At the LDA + Landauer transport level, the Mn-decorated Σ9 (114)[1-10] symmetric tilt grain boundary in fcc Rh (substituting for Rh, 3.26 solute atoms per nm²) (remark: the same calculation in r2SCAN missed its lab check on pure metals' clean boundaries; what a magnetic solute adds depends strongly on the functional; may not be converged) shows a specific resistance added to the clean boundary's of 0.129 fΩ m², a specific resistance of 0.547 fΩ m², a mean electron reflection probability of 56.3 % and a Landauer conductance per area of 1.030 ×10¹⁵ S/m².
At the PBEsol+SOC + Landauer transport level, N impurity at the bcc W Σ5 (210)[001] symmetric tilt GB (interstitial, 1.11 solute atoms per nm²) (remark: the same calculation in r2SCAN missed its lab check on pure metals' clean boundaries; the functionals differ widely on the added resistance; may not be converged) shows a specific resistance added to the clean boundary's of -0.040 fΩ m², a specific resistance of 1.56 fΩ m², a mean electron reflection probability of 55.2 % and a Landauer conductance per area of 0.3545 ×10¹⁵ S/m².